Crystal, Space group, System, Method, Remark, Result
α-Al2O3, R-3c, "interstitial Al, net spin 0 μB at charge -1 and 1 μB at charge -2, in a metastable form at charge -1", HISS, a lower electronic state was found; such values missed their lab check, "optical ionization energy (vertical) for electron detrapping from charge -2 3.43 eV; photon energy of vertical emission on hole capture at charge -2, if radiative 6.02 eV"
ruthenium aluminide (RuAl), "Pm-3m, No. 221", "vacancy-assisted antimony migration, initial configuration Sb on Ru site plus V(Ru), ground-state pair has Sb shifted to the Al site", DFT (r2SCAN), -, Bader atomic charge of antimony in the transition-state configuration 0.26 e; Sb magnetic moment at the saddle point 0 μB; saddle-point relaxation volume 11.3 Å³; shortest Sb–Ru separation in the transition-state geometry 2.56 Å; shortest Sb–Al separation in the transition-state geometry 2.84 Å
additional B atom in a-WSi2, -, "in one cell, at the most stable site, with nearby atoms Si 2.20, W 2.23, Si 2.37, Si 2.37, W 2.39, W 2.41, W 2.45 Å away", DFT (r2SCAN), "a most stable site has a host atom moved to another place, and a lower one may have been missed; a learned potential made the glass", B Bader charge -0.79 e; est. partial vol. of B 6.3 Å³; displacement of the most displaced host atom (W) 2.23 Å
TaC, Fm-3m, "Re on Ta's site, rich limits set by the pure elements or spontaneous vacancies, ignoring other compounds", RPBE on r2SCAN geometries, not checked against measurements, "defect formation energy of dissolved Re, Ta-rich chemical potentials, bulk Re reference 1.94 eV; defect formation energy of dissolved Re, C-rich chemical potentials, bulk Re reference 1.52 eV"
copper (Cu), "Fm-3m, No. 225", "periodically ordered alloy containing 1 Zn_Cu per 16 Cu lattice sites, Cu15Zn, neutral, Im-3m symmetry", DFT (PBEsol), -, average lattice constant a (per host unit cell) 3.575 Å
gaseous NiMe2(tmeda)⁺, -, "doublet, cation of: dimethyl(tetramethylethylenediamine)nickel", ωB97X-D3(BJ), -, charge on the Ni atom from Hirshfeld population analysis (HPA) 0.28 e; least positive Hirshfeld group charge among the methyl ligands 0.00 e; most positive Hirshfeld charge of an individual coordinated methyl group 0.02 e; Hirshfeld charge on the tetramethylethylenediamine ligand 0.70 e; Hirshfeld ρs(Ni) 0.98; lowest methyl ligand spin population (Hirshfeld) -0.07
non-crystalline Ga-Zn oxide of metal composition Ga:Zn = 2:1, -, "Zn atom (neighbours O at 1.85, 1.85 and 1.95 Å; nearest metal Zn at 2.96 Å; 2.29 Å from the defect) at an O vacancy (charge +2; the missing O was bonded to 2 Ga and 1 Zn; nearest metals Ga at 2.3 Å, Zn at 2.3 Å, Ga at 2.4 Å, Ga at 3.1 Å and Ga at 3.4 Å)", DFT (r2SCAN), such values missed their lab check; a learned potential made the glass, ⁶⁷Zn NMR quadrupolar coupling parameter C_Q 57.8 MHz; quadrupole asymmetry parameter η 0.36
clean (-111) surface of monoclinic ZrO2, -, "ordered monolayer of the carboxylic acid C7HF5O2 (R-COOH → RCOO* + H*, R = pentafluorophenyl, H* on a surface anion), 1-molecule cell, 2.25 molecules/nm²", BEEF-vdW on rev-vdW-DF2 geometries, not checked against measurements, "per-molecule reaction energy ΔEr (from the uncoated surface and gaseous reactant, ΔEr < 0 favorable) -2.28 eV"
organosilicate glass (SiCOH) with one methyl group to three Si (modelled as Si30C10O55H30), -, "reaction Si-O + H2S → Si-SH + H-O of one molecule with one Si-O bond, at one 1.63 Å bond picked for a low product, with the attacked Si bonded to 3 O and 1 C, and the leaving O to 2 Si at an angle of 151° to the bond", rev-vdW-DF2 on r2SCAN+rVV10 geometries, the same calculation in r2SCAN+rVV10 missed its lab check on reaction energies; the glass is a bond-switching model, "net reaction energy E_rxn (reference: molecule in vacuum and empty glass matrix, negative values favorable) -0.05 eV"
polar orthorhombic (Pca21) ZrO2 with Sn on 6.25% of the cation sites, -, "(111) film at -2% biaxial strain, one quasi-random Zr30Sn2O64 cell, lowest unconstrained path found for polarization reversal in 32 formula units", r2SCAN+rVV10, not checked against measurements, switching barrier Eb 23.1 meV per formula unit
aqueous-phase scission by H3PO4 of the Ga–O linkage in the [Ga(OH)3–OSi(OH)3]⁻ cluster representing a silicate of gallium, -, "3 added explicit waters, c(etchant) = 1 mol/L, via initial addition of the new group to the metal", LC-ωPBE-D3(BJ)/SMD//B3LYP-D4, "this method missed its lab check; the metal has fewer neighbors than in many solids, so may react far more easily than its film; the metal may hold too few waters; ωB97M-V's barriers on metals are below measured ones; forms with a further bridge, which can be much lower, were left out", ΔG‡ at 25 °C (maximum rise in G from the reactants or any prior minimum) 38.5 kJ mol⁻¹; log10(k_Eyring/s⁻¹) per bond at 25 °C with 1 mol/L etchant 6.1
Si2Cl6* dissociation to 2 SiCl3* on the Si-terminated (112) surface of tetragonal MoSi2 with 9.7 O adatoms per nm², -, periodic surface cell of 1.24 square nanometres, optB88-vdW//rev-vdW-DF2, "the same calculation in rev-vdW-DF2 missed its lab check on clean surfaces' barriers; the surface itself rearranges; the layer rearranges into a lower form than its reference; counts from the reactant's rearranged layer; the top may be too high, as its layer is in a higher form than the reactant's; the search may have missed a lower arrangement of the layer; may include a further rebuilding of the surface; a lower path may have been missed; only an estimate, as no saddle converged", energy barrier for the surface reaction from the adsorbed initial state 1.87 eV
m-hafnium oxide, -, "yttrium dopant on a hafnium site adjacent to a tin dopant on a hafnium site, charge 0, spin 1/2, about C1 symmetry, nucleus: Sn with 6 O at 2.00 to 2.13 Å, part of the defect, 2.71 Å from the atom with the most spin", PBEsol on HSE06 geometries, the isotropic part lacks core polarization, isotropic ¹¹⁹Sn hyperfine coupling constant A_iso 79.2 MHz; axial component b of the tin-119 hyperfine tensor (A∥ = A_iso + 2b) 3.03 MHz
ditantalum nitride (Ta2N), "P-31m, No. 162", interstitial magnesium diffusion, DFT (r2SCAN), -, Bader atomic charge of magnesium in the transition-state configuration 1.32 e; Mg magnetic moment at the saddle point 0 μB; saddle-point relaxation volume 16.3 Å³; shortest Mg–Ta separation in the transition-state geometry 2.24 Å; shortest Mg–N separation in the transition-state geometry 2.67 Å
substitutional Pd on the Ti site 1.3 Å below the Si-terminated C49-TiSi2(021) surface, -, "a < c < b, off-site Pd after relaxation", r2SCAN+rVV10 on rescaled rev-vdW-DF2 geometries, the same calculation in rev-vdW-DF2 missed its lab check on pure metals; the real surface would probably be partly covered by its own adatoms, formation energy of substitutional Pd on the Ti site (referenced to the elemental solids) 1.61 eV; ΔE_seg (this site minus the equivalent site at 4.5 Å depth) -1.06 eV
rutile (titanium dioxide), -, "osmium dopant on a titanium site, N↑ − N↓ equivalent to 3 μB at q = +1 and 2 μB at q = 0", HISS + one-dimensional multiphonon theory with HSE06 coupling, "depends on the cell's size; from an extrapolated curve; other routes probably dominate; such values missed their lab check badly, and real capture can be far faster", σn(T = 300 K) for direct multiphonon capture of an electron at a defect of charge +1 6.2e-16 cm²
Ti at the Si site with added H near the interface of a HfO2/SiO2 bilayer on Si0.75Ge0.25(001) strained to match Si, -, "depth 3.2 Å in Si0.75Ge0.25 from interface 1, upper Si0.75Ge0.25(001)/SiO2 interface", hybrid DFT (HSE06), one site in one model; the passivant doesn't stay bonded at the defect; this method missed its lab check, "isotropic Ti-47 hyperfine coupling constant of the atom with the largest spin density, charge state 0 13.4 MHz"
3C-SiC, F-43m, "Zn on Si's site, 3C polytype, charge +1, spin 3/2, about Td symmetry, nucleus: Si with 4 C at 1.88 to 1.89 Å, 4.64 Å from the atom with the most spin, mean of 12 alike", r2SCAN on HSE06 geometries, the isotropic part lacks core polarization, isotropic hyperfine interaction with the ²⁹Si nucleus 0.42 MHz; axial component b of the ²⁹Si hyperfine tensor (A∥ = a + 2b) -0.39 MHz
the reaction N2O* → N2* + O* on Ru(0001) precovered with 1.3 dmbd per nm², -, "1.59 nm² cell, dmbd: 2,3-dimethylbutadiene", r2SCAN+rVV10//rev-vdW-DF2, not checked against measurements, ΔE of reaction with adsorbates at infinite separation -3.01 eV
α-cristobalite SiO2(101) with 4.9 OCH3 per nm², -, "etch step (*O)3Si(OCH3) + HF(g) + H2O(g) → (*O)3SiF + CH3OH(g) + H2O(g) (HF replacing OCH3, with H2O as the proton's relay), 1.63 nm² cell", transition-state theory on RPBE//r2SCAN+rVV10, r2SCAN+rVV10 missed its lab check on barriers, log10 of the elementary-step rate constant in s⁻¹ from the adsorbed state at T = 25 °C -10.8; log10 of the elementary-step rate constant in s⁻¹ from the adsorbed state at T = 250 °C -1.4; log10 of the elementary-step rate constant in s⁻¹ from the adsorbed state at T = 600 °C 3.5
bare (110)-oriented tantalum surface, -, "ordered monolayer of the phosphonic acid C6H2F5O3P (R-PO(OH)2 → RPO3H* + ½ H2, R = pentafluorophenyl)", optB88-vdW on rev-vdW-DF2 geometries, "not checked against measurements; a small difference, which magnifies errors", differential reaction energy per molecule from 3.26 to 3.72 molecules/nm² (negative = favorable) -2.1 eV; differential reaction energy per molecule from 3.72 to 4.35 molecules/nm² (negative = favorable) -3.7 eV
reaction Hf(cyclo[CCHCHCHCH])Cp(NH)Cl* → Hf(cyclo[CCHCHCHCH])Cp(NH)* + Cl* on Hf/N-terminated HfN(100), -, -, harmonic transition-state theory on RPBE//rev-vdW-DF2, -, base-10 logarithm of the forward reaction rate constant in s⁻¹ at 200 °C 2.2; base-10 logarithm of the forward reaction rate constant in s⁻¹ at 300 °C 3.9; base-10 logarithm of the forward reaction rate constant in s⁻¹ at 400 °C 5.1; log10 of the reverse reaction rate per site in s⁻¹ at unit coverages and 300 °C 0.3
non-crystalline In-Ga oxide of metal composition In:Ga = 1:5, -, "O atom (bonded to 1 In and 2 Ga; 2.56 Å from the defect) at an O vacancy (charge 0; the missing O was bonded to 2 In and 2 Ga; nearest metals Ga at 1.0 Å, Ga at 2.2 Å, In at 2.2 Å, In at 2.8 Å and Ga at 3.2 Å)", DFT (r2SCAN), such values missed their lab check; a learned potential made the glass, C_Q (e²qQ/h) of ¹⁷O 5.50 MHz; quadrupole asymmetry parameter η 0.47
reaction Ni(CH3CH(CH2)CH3)Cl* → NiCl* + CH3CH(CH2)CH3* on Al-terminated NiAl(100), -, -, r2SCAN+rVV10//rev-vdW-DF2, the same calculation in rev-vdW-DF2 missed its lab check; the saddle has no imaginary mode on a rigid slab, energy barrier for the surface reaction from the adsorbed initial state 0.51 eV